Simulation summary

* AlN, -1% biaxial strain in the (10-10) plane: GGA-PBE εs 8.6 [measured: unstrained AlN (P63mc): static permittivity = 8.7 (ceramic, at 1 MHz)]
* Ta2O4S [#12], at 6 GPa: GGA-PBEsol unit cell dimension a 8.361 Å, cell length b 7.368 Å, cell length c 5.750 Å, mass per unit volume 5.458 g/cm^3, avg. NN distance rNN 1.943 Å
* Mg3CdF8 [Cmmm], +3% uniaxial strain along [100]: GGA-PBEsol average volume per atom 12.3 Å³/atom
* CoF3 [#167], +5.4% shear strain between [11-20] and [0001]: LDA+U maximum local spin moment 3.269 μB [measured: unstrained CoF3 (R-3c): ordered moment = 4.4 μB (for Co, 4.2 K)]